Calculated properties

Formula; Method; Remark; Result
one In atom on free-standing monolayer 1H-MoS2 with two S vacancies, one in each face and as close as they can be, at 6% biaxial tension; rev-vdW-DF2 on r2SCAN+rVV10 geometries; "not checked against measurements; the saddle is unconfirmed; assumes that the spin changes freely; leaving the opening costs more"; "ΔE‡ for passage through the sheet, relative to the landing site 1.13 eV; energy barrier for passing through the monolayer from its lowest-energy site 1.06 eV"
individual Cd atom on free-standing graphene with a pore-6 defect (six atoms of one ring removed), its 6 edge atoms each decorated with a single F; RPBE on r2SCAN+rVV10 geometries; not checked against measurements; ΔE‡ for passage through the sheet, relative to the landing site 3.60 eV
lone vanadium atom on a free-standing one-layer 1H-MoTe2 membrane with one missing Te atom in the top face; RPBE on r2SCAN+rVV10 geometries; "not checked against measurements; the top is a crossing of two electronic states; from below, a trap on the path costs more to leave; assumes that the spin changes freely; leaving the opening costs more"; "Eb(top→bottom) through the sheet, referenced to the landing site 2.70 eV; ΔE‡ for upward passage through the sheet, relative to the landing site on the lower face 0.36 eV"